| formula | space group | case | theory | remark | result |
|---|---|---|---|---|---|
| rutile stannic oxide | - | substitutional zirconium impurity at the tin site, neutral, 1e20 defects/cm³ | HSE06 (partly with r2SCAN force constants) + T-matrix and Boltzmann transport | the same calculation in r2SCAN missed its lab check | lattice thermal conductivity perpendicular to the c axis at 300 K 38.4 W/m-K; κ_ph(300 K) along c 57.1 W/m-K |
| polar o-phase ZrO2 with Ce on 12.5% of cation sites, the dopants occupying neighbouring cation planes one after another, perpendicular to the Pca2_1 c axis | - | stress-free, Zr28Ce4O64 cell, uniform polarization reversal with the polar and spacer layers swapping roles | PBEsol | the same calculation in r2SCAN+rVV10 missed its lab check; real films switch at far lower fields | intrinsic coercive field for forward switching, from the steepest slope of the energy path 4.8 MV/cm; intrinsic coercive field from the maximum slope of the switching path, backward 4.7 MV/cm |
| PtAl | P213 | platinum interstitial, in an open site, not as a dumbbell, lowest such form found | r2SCAN | - | defect relaxation volume (128-site supercell) 26.6 Å3; Bader charge on the interstitial Pt atom -1.82 e |
| β-Si3N4(0001) with 6.0 F and 6.0 NH per nm² | - | ligand transfer F* + Sn(acac)2 → acac* + SnF(acac), which hands acac to a top Si atom (originally bonded to 3 N and 1 F), 1.50 nm² cell | ωB97M-V//r2SCAN+rVV10 | not checked against measurements; the product has a lower form | energy of the separated products relative to the separated reactants 0.68 eV; energy change on desorption of the gaseous product 1.16 eV |